| Crystal | Space group | System | Theory | Remark | Result | lab value |
|---|---|---|---|---|---|---|
| orthorhombic IrNbS | Pmn2_1 | - | r2SCAN | doubtful: it includes the strain energy of another functional's geometry | formation energy per atom -0.54 eV atom⁻¹ | - |
| cubic TaGe | F-43m | - | rSCAN | - | DOS within ~0.2 eV of E_F 0.685 states/eV per atom; average band velocity magnitude at E_F 4.367 10⁵ m/s; C11 110.3 GPa; C12 89.19 GPa; C44 -6.86 GPa | - |
| cubic ordered Ga0.75Al0.25N | P-43m | - | PBEsol | - | average volume per atom 11.1 Å3/atom | - |
| rhombohedral LaYLuScO6 | R3 | - | LDA (VWN) | - | CBM effective mass 0.57 m₀ | - |
| tetragonal ordered Hf0.25Ti0.75O2 | P-4m2 | +4.5% [110]/[001] shear strain | PBE | - | shear stress σ_s 1.730 GPa | - |
| monoclinic ZrWSb2O2 | Cm | - | HSEsol | - | theoretical band gap 0.00 eV | - |
| HfTiC2 | P4/mmm | - | PBEsol | - | wavenumber of the lowest-lying optical phonon at the Brillouin zone centre (negative if imaginary) 227.3 cm-1 | - |
| rhombohedral NaBiSeTe | R3m | - | PBEsol | - | average volume per atom 29.2 Å3/atom | - |
| monoclinic Sr2SeSO2 | Cc | (001)-plane biaxial strain: +3% | HSE06@PBE | - | theoretical band gap 2.57 eV | - |
| monoclinic Ti2TaNbW4 | P2/m | - | PBEsol | - | wavenumber of the lowest-lying optical phonon at the Brillouin zone centre (negative if imaginary) 76.96 cm-1 | - |
| monoclinic lead pyrophosphate | P2_1/c | (001)-plane biaxial strain: +1.5% | HSE06@PBE | - | theoretical lowest direct bandgap 5.251 eV | - |
| monoclinic Ta3Nb2VN6 | Pm | - | PBE | - | theoretical band gap 0.00 eV | - |
| trigonal TaVN2 | P3m1 | [0001] axis strained uniaxially by -2% | PBEsol | - | DOS within ~0.4 eV of E_F 0.536 states/eV per atom; tension-positive uniaxial stress -13.56 GPa | - |
| rhombohedral ZrSi4C5 | R3m | - | PBE | - | theoretical band gap 0.76 eV | - |
| CeNiSi2 | Cmcm | - | PBE | - | DOS within ~0.2 eV of E_F 1.195 states/eV per atom | - |
| Zn2SeTe | P3m1 | +3% shear strain between [11-20] and [1-100] | HSE06@PBE | - | theoretical band gap 1.12 eV | unstrained ZnSe0.5Te0.5 (alloy, F-43m): band gap = 2.12 eV |